First-principles data

At the PBE level, a (010)-oriented surface of monoclinic GeSiN2O (Cm) (film thickness 4.5 Å) shows an E_vac − E_VBM of 6.31 eV. At the PBE level, trigonal Sn3GeSb4 (P-3m1) shows a density ρ of 6.624 g/cm3, a mean NN distance of 3.045 Å, a lattice parameter along the a axis of 4.207 Å, a c-axis length of 14.98 Å, an average bond length from Ge to its 6 closest atoms of 2.959 Å and an average bond length from Sn to its 6 closest atoms of 3.104 Å. At the PBE level, tetragonal LaGe2TaO8 (I-4m2) (remark: doubtful: it includes the strain energy of another functional's geometry) shows a ΔE_f of -2.22 eV per atom. At the r2SCAN+rVV10 level, an isolated sheet of 1T-SnSSe (1 ML) (remark: doubtful) shows an E_vac − E_VBM of 6.60 eV. At the PBEsol level, a (111)-oriented surface of cubic plumbous fluoride (film thickness 10.2 Å) shows a surface energy γ of 0.24 J m⁻². At the PBE level, Hf4SSe6Te (Pm) shows a theoretical energy gap between occupied and unoccupied states of 0.000 eV. At the r2SCAN+D3(BJ) level, an isolated sheet of rhombohedral Sb2SeTe2 (R3m) (1 ML) (remark: doubtful) shows an electron affinity of 4.03 eV. According to PBE, a Hg substitutional on Ag (Hg_Ag) in orthorhombic AgPdMg2 (Cmmm) (+1.2% biaxial strain in the (110) plane, 1/8 doping) has a substitutional energy of -0.02 eV. At the vdW-DF2 level, a neutral K vacancy in CsKF2 (P4/mmm) (32-atom cell) shows a total spin moment per cell of 1 μ_B and a max. atomic spin moment m_s of 0.084 μ_B. According to r2SCAN+rVV10+SOC, a (100)-oriented surface of orthorhombic Hf2CSi (Pmn2_1) (film thickness 6.4 Å) has a work function φ of 4.19 eV. According to rev-vdW-DF2, tetragonal Pb3CdO4 (P4mm) has a lattice parameter along the a axis of 4.158 Å, a c-axis length of 8.900 Å, a density ρ of 8.613 g/cm3, a mean NN distance of 2.307 Å and an average spacing between adjacent layers of 8.900 Å. According to PBEsol, orthorhombic TiZrHfN3 (Fmm2) has a lattice parameter along the a axis of 4.435 Å, a lattice parameter b of 4.447 Å, a c-axis length of 13.32 Å, a density ρ of 9.091 g/cm3, a mean NN distance of 2.170 Å and an average bond length from Hf to its 6 closest atoms of 2.214 Å.